Simulation summary

## NaCaCu2Sb2 (P4mm)
r2SCAN+rVV10 results
bulk modulus: 52 GPa